Calculated properties

HSE06-D3(BJ)//r2SCAN+rVV10 run on a-Si3N4 slab terminated by NH2 (4.3 nm⁻²) and NH (4.3 nm⁻²), methylsilane adsorbed, 1.16 nm² cell (remark: not checked against measurements; one patch of a glass that a learned potential made; the slab has a lower form) finished: non-dissociative adsorption energy (negative if bound) = -0.52 eV
rev-vdW-DF2//r2SCAN+rVV10 run on a-HfO2 (6.7 OH/nm²), tetrakis(dimethylamido)hafnium adsorbed on a full inhibitor layer of pivalic acid (bound by tBuCOOH + OH* → C5H9O2* + H2O; 3.3 per nm²), less one molecule per cell,, 1.19 nm² cell (remark: not checked against measurements; one patch of a glass that a learned potential made) finished: non-dissociative adsorption energy (negative if bound) = -0.83 eV
ωB97M-V//r2SCAN+rVV10 run on a-Al2O3 (7.2 OH/nm²), H2 adsorbed on a full inhibitor layer of bis(dimethylamino)dimethylsilane (bound by SiMe2(NMe2)2 + H* → SiC4H12N* + C2H7N; 1.8 per nm²), 1.11 nm² cell (remark: r2SCAN+rVV10 missed its lab check on layers' densities and losses; one patch of a glass that a learned potential made; the slab has a lower form) finished: non-dissociative adsorption energy (negative if bound) = -0.15 eV
optB88-vdW//r2SCAN+rVV10 run on methylated amorphous SiO2 (a model of SiOCH), with 2.8 Si-CH3 and 1.4 OH per nm², tricarbonyl(trimethylenemethane)ruthenium adsorbed on a full inhibitor layer of (dimethylamino)dimethyl(3,3,3-trifluoropropyl)silane (bound by SiMe2(C2H4CF3)(NMe2) + H* → SiC5H10F3* + C2H7N; 0.7 per nm²), 1.45 nm² cell (remark: not checked against measurements; one patch of a glass that a learned potential made; the slab may have a lower form) finished: non-dissociative adsorption energy (negative if bound) = -0.78 eV
r2SCAN+rVV10 run on bare Cu(111), bis(cyclopentadienyl)cobalt adsorbed on a full inhibitor layer of acetic acid (bound by AcOH → C2H3O2* + ½ H2; 6.7 per nm²), less one molecule per cell,, 1.48 nm² cell (remark: not checked against measurements) finished: non-dissociative adsorption energy (negative if bound) = -0.81 eV
rev-vdW-DF2//r2SCAN+rVV10 run on W(110) (clean surface), H2 adsorbed, 1.13 nm² cell (remark: this method missed its lab check on desorption; the adsorbed molecule has a nearly broken bond) finished: non-dissociative adsorption energy (negative if bound) = -0.42 eV
r2SCAN+rVV10 run on Ru(0001) (clean surface), pentakis(dimethylamido)tantalum adsorbed, 1.01 nm² cell finished: non-dissociative adsorption energy (negative if bound) = -2.40 eV
optB88-vdW//r2SCAN+rVV10 run on bare TiN(100) surface, bis(tert-butylimido)bis(dimethylamido)molybdenum adsorbed on a full inhibitor layer of ethanol (bound by EtOH → C2H5O* + ½ H2; 6.7 per nm²), less one molecule per cell,, 1.78 nm² cell (remark: not checked against measurements) finished: non-dissociative adsorption energy (negative if bound) = -0.92 eV
ωB97M-V//r2SCAN+rVV10 run on a-TiO2 (4.1 OH/nm²), HfCl4 adsorbed on a full inhibitor layer of (dimethylamino)trimethylsilane (bound by SiMe3(NMe2) + H* → SiC3H9* + C2H7N; 3.4 per nm²), 1.46 nm² cell (remark: not checked against measurements; it binds more strongly between the inhibitors; one patch of a glass that a learned potential made) finished: non-dissociative adsorption energy (negative if bound) = -0.50 eV
r2SCAN+rVV10 run on Co(0001) (clean surface), pentakis(dimethylamido)tantalum adsorbed, 0.84 nm² cell (remark: crowded by its periodic images) finished: non-dissociative adsorption energy (negative if bound) = -1.41 eV
rev-vdW-DF2//r2SCAN+rVV10 run on Mo(110) (clean surface), bis(acetylacetonato)dioxomolybdenum adsorbed on a full inhibitor layer of aniline (bound by aniline → C6H6N* + ½ H2; 2.6 per nm²), less one molecule per cell,, 1.54 nm² cell (remark: not checked against measurements) finished: non-dissociative adsorption energy (negative if bound) = -4.85 eV